First-principles data

## In4B2As3P3 (No. 1)
DFT-PBEsol results
density: 5.222 g/cm³
average nearest-neighbor distance ⟨d_NN⟩: 2.196 Å
lattice constant a: 6.737 Å
cell length b: 6.753 Å
length of lattice vector c: 6.859 Å
average nearest-neighbor distance for arsenic atoms: 2.166 Å

## GaSc2BN4 (No. 39)
DFT-PBE results
density: 4.306 g/cm³
average nearest-neighbor distance ⟨d_NN⟩: 1.777 Å
lattice constant a: 8.532 Å
cell length b: 6.364 Å
length of lattice vector c: 6.434 Å
average distance d_avg from Sc to the 4 nearest atoms: 2.244 Å

## BaSrBiNbO6 (No. 82)
DFT-PBEsol results
density: 6.888 g/cm³
average nearest-neighbor distance ⟨d_NN⟩: 2.155 Å
lattice constant a: 5.903 Å
length of lattice vector c: 8.617 Å
average distance d_avg from Ba to the 8 nearest atoms: 2.850 Å
average distance d_avg from Sr to the 8 nearest atoms: 2.762 Å

## ScGa2N3 (No. 36)
DFT-PBEsol results
density: 5.128 g/cm³
average nearest-neighbor distance ⟨d_NN⟩: 1.971 Å
lattice constant a: 9.913 Å
cell length b: 5.724 Å
length of lattice vector c: 5.169 Å
average distance d_avg from Ga to the 4 nearest atoms: 1.952 Å